First-principles data

According to r2SCAN meta-GGA, the (11-20) surface of PtAg3 (R-3m) (4.2 Å film) has a workfunction of 4.37 eV.
At the HISS level, the (100) monoclinic Lu₂O₃ surface (C2/m) (11.2 Å film) shows an ionization potential of 6.82 eV.